Computed values

Formula; Case; Theory; Remark; Result
Be–Ir pair (neutral atoms, isolated); collision: head-on, energy: CM frame, electronic state: lowest found; scalar-relativistic MP2; "not checked against measurements; lacks spin-orbit coupling, which matters here"; "r_min at 1 eV 1.430 Å; r_min at 3 eV 1.365 Å; r_min at 10 eV 1.226 Å; r_min at 30 eV 1.020 Å; r_min at 100 eV 0.788 Å"
Zn–Au pair (neutral atoms, isolated); collision: head-on, energy: CM frame, electronic state: lowest found; scalar-relativistic Hartree-Fock; not checked against measurements; "r_min at 1 eV 2.038 Å; r_min at 3 eV 1.885 Å; r_min at 10 eV 1.652 Å; r_min at 30 eV 1.415 Å; r_min at 100 eV 1.146 Å; r_min at 300 eV 0.899 Å"
Rb–Tl pair (neutral atoms, isolated); collision: head-on, energy: CM frame, electronic state: lowest found; scalar-relativistic ωB97M-V; "not checked against measurements; lacks spin-orbit coupling, which matters here"; "r_min at 1 eV 2.526 Å; r_min at 3 eV 2.249 Å; r_min at 10 eV 1.897 Å; r_min at 30 eV 1.571 Å; r_min at 100 eV 1.240 Å"
Sn–Pt pair (neutral atoms, isolated); collision: head-on, energy: CM frame, electronic state: lowest found; scalar-relativistic Hartree-Fock; not checked against measurements; "r_min at 1000 eV 0.759 Å; r_min at 3000 eV 0.558 Å"
Se–Sr pair (neutral atoms, isolated); collision: head-on, energy: CM frame, electronic state: lowest found; scalar-relativistic PBE0; not checked against measurements; "r_min at 1 eV 1.973 Å; r_min at 3 eV 1.890 Å; r_min at 10 eV 1.703 Å; r_min at 30 eV 1.442 Å; r_min at 100 eV 1.132 Å; r_min at 300 eV 0.860 Å"
S–In pair (neutral atoms, isolated); collision: head-on, energy: CM frame, electronic state: lowest found; scalar-relativistic r²SCAN; not checked against measurements; "r_min at 1000 eV 0.567 Å; r_min at 3000 eV 0.3841 Å"
Y–Pd pair (neutral atoms, isolated); collision: head-on, energy: CM frame, electronic state: lowest found; scalar-relativistic LDA; not checked against measurements; "r_min at 1000 eV 0.675 Å; r_min at 3000 eV 0.4772 Å"
He–Mo pair (neutral atoms, isolated); collision: head-on, energy: CM frame, electronic state: lowest found; scalar-relativistic PBE0; not checked against measurements; "r_min at 1 eV 1.830 Å; r_min at 3 eV 1.494 Å; r_min at 10 eV 1.163 Å; r_min at 30 eV 0.901 Å; r_min at 100 eV 0.638 Å; r_min at 300 eV 0.4432 Å"